DFT results

Y3CoScS7 [P63] by GGA-PBEsol => net magnetization 0.08 μB/atom
CdNi5 [No. 189] by MS-PBEl => net magnetization 0.43 μB/atom
C4H12Br4FeAs [No. 216], [001]–[110] shear strain: +4.5% by TASK => net magnetization 0.23 μB/atom
CrAg3Se4 [No. 215] by GGA-PBEsol => net magnetization 0.14 μB/atom
L12 CrPt3 [Pm-3m], -1.5% biaxial strain in the (110) plane by WC => net magnetization 0.67 μB/atom [observed: unstrained CrPt3 (Cu3Au type, Pm-3m): saturation moment per atom = 0.545 μB (0 K, ordered state)]
ReFeRhGe [No. 216] by PBEsol+SOC => net magnetization 0.64 μB/atom
Fe5Si7 [No. 107] by GGA-PBEsol => net magnetization 0.16 μB/atom
MnCu4In [F-43m], spins up-up-down-down by LDA => net magnetization 0.00 μB/atom
MnHg3Se4 [No. 215], under biaxial strain of -0.5% in the (111) plane by AM05+SOC => net magnetization 0.62 μB/atom
Ba6Re2N6O [No. 148] by PBEsol+SOC (remark: doubtful) => net magnetization 0.00 μB/atom
Rh3Ni [No. 166] by r2SCAN+SOC => net magnetization 0.27 μB/atom
VPd2Ge [No. 139] by OFR2 (remark: not the ground state) => net magnetization 0.30 μB/atom